DFT results

According to PBEsol, Na3Ag3Sb2 (space group R-3m) (-1% uniaxial strain along [0001]) (remark: without LO-TO splitting) has an ω_max(Γ) of 224 cm^-1.